Simulation summary

Within RPBE ΔSCF on r²SCAN+rVV10 geometries, an F atom (in CHF2; bonded to C; one of 2 alike) of reacted CF2 (turned into CHF2 (with H from the slab, on Ru)) on Ru(0001)-(1×1)-H with H in all fcc hollows (adsorbate coverage of 0.99 per nm²) (remark: its lab check passed, but had no case like this; other products may be lower) is found to have a F 1s core-level binding energy (CLBE, Fermi-level reference, aligned to one measured peak) of 685.64 eV.

Within ωB97M-V//ωB97X-D3(BJ), the process IrH$_2$(g) + e⁻ → IrH(g) + H⁺(g) + 2e⁻ (remark: not checked against measurements) is found to have a thermochemical threshold at 0 K of 16.47 eV.

the aqueous oxidation of the Ge-Si bond of GeHF2-SiH3 (a cluster model of SiGe) by HO2⁻ (3 further explicit waters, etchant at 1 mol/L, multistep oxidation) was studied in ωB97M-V/SMD//B3LYP-D4 (remark: this method missed its lab check; no saddle was found, so a constrained structure stands in for it), where its electronic energy change from the separated reactants to the first transition state (forming the Ge-O bond) equals -28.4 kJ/mol.

Within PBEsol, Au_6 on clean Ge(100)-p(2×2) with buckled dimers (lowest total energy among the structures sampled, no cluster-surface reaction) (remark: the same calculation in r2SCAN+rVV10 missed its lab check; may include a change of the surface itself; rests on an intact structure that is metastable against reacting with the surface) is found to have an energy per atom to break the cluster up completely into isolated adatoms on the surface of 0.44 eV and a detachment energy of one atom to an isolated adatom of 0.61 eV.

a Si dangling bond (backed by one Ge, one O and one Si) with added F near the interface of HfO2/SiO2 on Si0.5Ge0.5(001) strained to Si (0.4 Å into the Si0.5Ge0.5 from interface 4, the lower (001) face of Si0.5Ge0.5 against SiO2) was studied in HISS (remark: one site in one model; the site was built around H, so may be tight; a lower structure may be missing; not checked against measurements), where its ΔE$_{rxn}$ for passivation at E$_F$ = (E$_C$ + E$_V$)/2 of Si$_{0.5}$Ge$_{0.5}$ (molecular F$_2$ reservoir, negative = exothermic) equals -5.71 eV and its passivation reaction energy (negative if exothermic) from HF, releasing 1/2 H2 (Fermi level at mid-gap of Si0.5Ge0.5) equals -2.67 eV.

H_i near the interface of Al$_{0.5}$Ga$_{0.5}$N grown pseudomorphically on GaN(0001) (2.4 Å into the Al0.5Ga0.5N from interface 1, the Ga face, (0001), of GaN against Al0.5Ga0.5N, bonded to 1 N at charge +1, bonded to 2 Al + 1 Ga at charge -1) was studied in HSE06 (remark: one site in one model), where its spin-only total magnetic moment of the supercell, charge state 0 equals 1 Bohr magnetons, its IAO atomic charge of H for the defect in charge state 0 equals 0.04 e and its largest atomic Hirshfeld spin population, on H, charge state 0 equals 0.34 Bohr magnetons.

The reaction O-H* + TiCl4 → O-TiCl3* + HCl on OH-covered Cu$_2$O(100) (5.6 bridging OH per nm²), a model for native Cu oxide (surface cell area 1.43 nm²) was studied in r²SCAN+rVV10 (remark: this method missed its lab check on barriers), where its ΔE$_{TS}$ (vs. separated reactants) equals -0.75 eV.

OH substituting for S in freestanding single-layer GaS was studied in HSE06 (remark: a lower bound, as the guest's own compounds aren't counted; not checked against measurements), where its formation energy of the defect in its neutral state, Ga-rich, with O from O$_2$ gas and H from H$_2$ gas equals -1.62 eV and its formation energy of the defect in its neutral state, S-rich, with O from O$_2$ gas and H from H$_2$ gas equals -0.07 eV.